With HSE06, we obtain for Fe substituting for Cu in KCuF3 (Pm-3m) (1 in 7) a DOS near EF (about ±0.4 eV) of 0.103 states/eV per atom, a net μ_spin per cell of 0.000 μB and a highest spin magnetic moment among all atomic sites of 4.238 μB.